DFT results

Crystal & Case & Method & Atoms-in-molecules (AIM) charge of the reacting Mo atom at the transition state [e] & Atoms-in-molecules (AIM) charge of the reacting C atom at the transition state [e] & Atoms-in-molecules (AIM) charge of the reacting H atom at the transition state [e] \\
\hline
clean Mo(110) & reaction Ru(tmm)(CO)3 → C7H5O3Ru* + H* (by C-H scission; Ru(tmm)(CO)3 = tricarbonyl(trimethylenemethane)ruthenium) at a full inhibitor layer of 3-hexyne (bound by hexyne → C6H9* + ½ H2; 3.3 per nm²), simulation cell cross-section 1.54 nm² & r2SCAN+rVV10 & 0.17 & -0.63 & -0.13 \\